Calculated properties

rev-vdW-DF2 predicts that the reaction BCl3* → BCl2* + Cl* on Ru(0001) (remark: this method missed its lab check) has a transition-state energy relative to the adsorbed reactant of 0.03 eV and a saddle-point energy with respect to the gaseous reactant of -1.63 eV.
optB88-vdW//rev-vdW-DF2 predicts that the bond scission of adsorbed BCl₃ that gives BCl₂* and Cl* on molybdenum (110) (remark: the same calculation in rev-vdW-DF2 missed its lab check) has a transition-state energy relative to the adsorbed reactant of 0.07 eV and a saddle-point energy with respect to the gaseous reactant of -2.03 eV.